Mg6PdSn2 [P-62m] / r²SCAN / ΔE<sub>f</sub>: -0.31 eV/atom
trigonal AgNiRuF<sub>6</sub> [P-31c] / r2SCAN+U / principal component of the electric field gradient at the ruthenium site: 18.2 ×10²¹ V/m² / η of the EFG at Ru: 0.00 / abs(C<sub>Q</sub>) for Ru: 202 MHz / position of the highest-frequency peak in the ruthenium NQR spectrum: 60.6 MHz / principal component of the electric field gradient at the fluorine site: -10.3 ×10²¹ V/m² / η of the EFG at F: 0.86